At the diffusion Monte Carlo on cohesion (with LDA's fixed nodes) level, BaCa(CO3)2 in P21/m shows a cohesive energy by diffusion Monte Carlo of 6.00 eV per atom.
At the diffusion Monte Carlo on cohesion (with LDA's fixed nodes) level, orthorhombic Be<sub>2</sub>PN<sub>3</sub> in Cmc2<sub>1</sub> shows a cohesive energy by diffusion Monte Carlo of 5.32 eV per atom.
According to diffusion Monte Carlo on cohesion (with LDA's fixed nodes), CdI2-type SiS2 in P-3m1 has a cohesive energy by diffusion Monte Carlo of 4.11 eV per atom. Experimentally, SiS2 (Ibam) has a cohesive energy of 4.21 eV per atom (heats of formation).
According to diffusion Monte Carlo on cohesion (with LDA's fixed nodes), trigonal Ba<sub>6</sub>N<sub>3</sub>Br<sub>2</sub>F in P-3m1 has a cohesive energy by diffusion Monte Carlo of 4.10 eV per atom.
According to diffusion Monte Carlo on cohesion (with LDA's fixed nodes), Ca2SiB2O7 in P-421m has a cohesive energy by diffusion Monte Carlo of 6.46 eV per atom.
According to diffusion Monte Carlo on cohesion (with LDA's fixed nodes), trigonal SrAlIO<sub>6</sub> in P-31c has a cohesive energy by diffusion Monte Carlo of 4.51 eV per atom.
At the diffusion Monte Carlo on cohesion (with LDA's fixed nodes) level, NaBC in P63/mmc shows a cohesive energy by diffusion Monte Carlo of 4.98 eV per atom.
According to diffusion Monte Carlo on cohesion (with LDA's fixed nodes), hexagonal Al<sub>4</sub>SiC<sub>4</sub> has a cohesive energy by diffusion Monte Carlo of 5.64 eV per atom.
At the diffusion Monte Carlo on cohesion (with LDA's fixed nodes) level, SiSeS in P21/c shows a cohesive energy by diffusion Monte Carlo of 4.03 eV per atom.
At the diffusion Monte Carlo on cohesion (with LDA's fixed nodes) level, trigonal Li<sub>2</sub>SrSiO<sub>4</sub> in P3<sub>1</sub>21 shows a cohesive energy by diffusion Monte Carlo of 5.54 eV per atom.
According to diffusion Monte Carlo on cohesion (with LDA's fixed nodes), BaO3 in Aea2 has a cohesive energy by diffusion Monte Carlo of 3.95 eV per atom.
At the diffusion Monte Carlo on cohesion (with LDA's fixed nodes) level, monoclinic Ca<sub>3</sub>SiBr<sub>2</sub> in C2/m shows a cohesive energy by diffusion Monte Carlo of 3.51 eV per atom.
At the diffusion Monte Carlo on cohesion (with LDA's fixed nodes) level, tetragonal BaTe<sub>3</sub> in P-42<sub>1</sub>m shows a cohesive energy by diffusion Monte Carlo of 3.42 eV per atom.
At the diffusion Monte Carlo on cohesion (with LDA's fixed nodes) level, olivine-type Mg<sub>2</sub>SiS<sub>4</sub> shows a cohesive energy by diffusion Monte Carlo of 4.17 eV per atom.
At the diffusion Monte Carlo on cohesion (with LDA's fixed nodes) level, orthorhombic K<sub>2</sub>S<sub>3</sub>O<sub>6</sub> in Pnma shows a cohesive energy by diffusion Monte Carlo of 3.99 eV per atom.
According to diffusion Monte Carlo on cohesion (with LDA's fixed nodes), K2NiF4-type K<sub>2</sub>MgF<sub>4</sub> has a cohesive energy by diffusion Monte Carlo of 4.35 eV per atom.